Computed values

According to harmonic transition-state theory on RPBE//rev-vdW-DF2, the step in which adsorbed CH3NC(CH3)NCH2 and adsorbed O react to give adsorbed CH3NC(CH3)NCH and adsorbed OH on Ru(10-11) has a log10 of the forward rate constant in site⁻¹ s⁻¹ at 200 °C and unit coverages of 0.5, a log10 of the forward rate constant in site⁻¹ s⁻¹ at 300 °C and unit coverages of 2.7, a log10 of the forward rate constant in site⁻¹ s⁻¹ at 400 °C and unit coverages of 4.3 and a log10(k_rev/s⁻¹) at 300 °C, per site at unit coverages of 3.4. According to harmonic transition-state theory on r²SCAN+rVV10//rev-vdW-DF2, the reaction MoCp2Cl2* + Al* → MoCp2Cl* + AlCl* on Mo(110) (remark: the same calculation in rev-vdW-DF2 missed its lab check on barriers; further bonds break past the saddle) has a log10 of the forward rate constant in site⁻¹ s⁻¹ at 200 °C and unit coverages of 11.3, a log10 of the forward rate constant in site⁻¹ s⁻¹ at 300 °C and unit coverages of 11.7, a log10 of the forward rate constant in site⁻¹ s⁻¹ at 400 °C and unit coverages of 12.0 and a log10(k_rev/s⁻¹) at 300 °C, per site at unit coverages of -16.0.